First-principles data

crystal & symmetry & case & functional & result \\
\hline
interstitial oxygen impurity at the 31° asymmetrical ($\bar{5}$ $\bar{3}$ 4)/($\bar{3}$ 2 1) boundary in CuAl$_{2}$ (θ phase) & - & MLFF-screened site, rank 1 out of 88 counting from the most stable, areal solute concentration 0.91 atoms/nm² & r2SCAN & shortest O-Al distance 1.79 Å; Voronoi volume of the O solute 12.4 Å³ \\
PtAl$_{2}$ (platinum dialuminide) & Fm$\bar{3}$m & O interstitial migration, highest-energy TS for 3D migration, O coordination: 3 Al + 1 Pt & r2SCAN & shortest O-Al distance 1.78 Å; shortest O-Pt distance 2.21 Å; distance of O from the nearest ideal Al site 1.42 Å; length of O's hop 1.03 Å \\
Ni$_{2}$Al$_{3}$ & P$\bar{3}$m1 & O interstitial migration, O adjacent to 2 Al and 1 Ni at the highest saddle for diffusion parallel to the (001) plane & r2SCAN & shortest O-Al distance 1.75 Å; shortest O-Ni distance 1.93 Å; distance of O from the nearest ideal Al site 1.55 Å; length of O's hop 1.19 Å \\
Σ5 (310)[001] symmetrical tilt grain boundary of CsCl-type RuAl with interstitial oxygen & - & 1.18 at/nm² of solute & r2SCAN & shortest O-Al distance 1.78 Å; shortest O-Ru distance 2.24 Å; Bader charge of the O solute -1.70 e; expansion normal to the boundary, relative to the clean one 0.08 Å \\
interstitial O at the Σ3 (111)[1$\bar{1}$0] symmetric tilt grain boundary in CsCl-type NiAl & - & 1.76 at/nm² of solute & r2SCAN & shortest O-Al distance 1.86 Å; shortest O-Ni distance 2.02 Å; Bader charge of the O solute -1.66 e; expansion normal to the boundary, relative to the clean one 0.05 Å \\
Al & Fm-3m & O migration by the interstitial mechanism, at the highest saddle for diffusion in three dimensions, O next to 4 Al & r2SCAN & shortest O-Al distance 1.80 Å; distance of O from the nearest ideal Al site 1.50 Å; length of O's hop 1.99 Å \\
TiAl3 & I4/mmm & O trapped at a vacancy of Al, the lowest of the inequivalent Al sites, O next to 2 Al and 2 Ti & r2SCAN & shortest O-Al distance 1.94 Å; shortest O-Ti distance 1.98 Å; distance of O from the nearest ideal Al site (an occupied one) 1.86 Å; distance of O from the nearest vacated Al site 2.0 Å \\
TiAlN$_{2}$ & I4$_{1}$/amd & O interstitial migration, at rest O takes a site of N and pushes that atom out, at the highest saddle for diffusion within the (001) plane, O next to 1 Al and 2 Ti and 2 N, host N displaced off the lattice sites & r2SCAN & shortest O-Al distance 1.71 Å; shortest O-Ti distance 1.87 Å; shortest O-N distance 2.07 Å; distance of O from the nearest ideal N site (a vacated one) 1.25 Å; length of O's hop 1.50 Å \\